First-principles data

double perovskite LiLa2MoO6, V_{Li}^{0} center, 40-site supercell by DFT-HSE06 => average displacement of first-nearest-neighbor atoms away from the defect site 0.119 Å, maximum host-atom displacement 0.176 Å
MgPtSn in P-62m, Al_{Pt} center (next to 3 Mg and 6 Sn), 1 out of 9 by mBEEF (remark: doubtful: it includes the strain energy of another functional's geometry) => energy of substitution 2.58 eV
FeCo2Ni2 in R3m, (11-20) surface, 4.9 Å film by DFT-r2SCAN => average distance from each atom to its closest neighbor 2.348 Å, film thickness (nucleus to nucleus) 3.904 Å, minimum atomic pair distance r_min 2.333 Å
RhAu3Cu4 in C2/m, (100) facet, 10.0 Å thick film by DFT-r2SCAN => D(E) averaged from about 0.2 eV below to about 0.2 eV above E_F 0.375 states/eV per atom
half-Heusler TiRhSb, (110) facet, 4.3 Å thick film by r²SCAN+D3(BJ)-ATM => surface formation energy 1.78 J m-2
Cu5In in P-62m, Sn_{In} center, 1 out of 6 by DFT-PBEsol => D(E) averaged from about 0.4 eV below to about 0.4 eV above E_F 0.299 states/eV per atom
Y6Ga2Al in P-62m, V_{Y}^{0} center (11-fold site), 27-site supercell by HISS => D(E) averaged from about 0.4 eV below to about 0.4 eV above E_F 0.772 states/eV per atom
Ba4Sr4Ca5 in P-1, neutral Ca-on-Ba antisite, 26-atom cell, from the pure elements by optPBE-vdW (remark: doubtful: it includes the strain energy of another functional's geometry) => energy of formation 0.07 eV
Ca2Ta2O7 in C2/m, (110) facet, 16.3 Å thick film by HSE12+SOC => electron affinity 1.79 eV
NiGe2 in Fm-3m, V_{Ge}^{0} center, supercell size: 24 atoms, chemical potential limit: Ge-rich by DFT-PBEsol => energy of formation 1.05 eV
Li2Ba2SbBi in P-6m2, Se substituting for Bi, 1 in 4 by WC (remark: doubtful: it includes the strain energy of another functional's geometry) => energy of substitution -1.01 eV
TiPtPd in Pnma by SCAN+rVV10 => D(E) averaged from about 0.4 eV below to about 0.4 eV above E_F 0.561 states/eV per atom